Calculated properties

5-atom Ti cluster on the Ag(111) surface, lowest heaped or upright form / r²SCAN+rVV10 / min. d(Ti–Ti), intracluster 2.47 Å / shortest distance to a surface Ag atom 2.77 Å / overall charge state of the cluster from Bader charge analysis 2.17 e / Σm_Hirshfeld over the cluster atoms (spin only) 6.4 Bohr magnetons / adhesion energy relative to the free cluster frozen in its supported geometry (positive = bound) 7.54 eV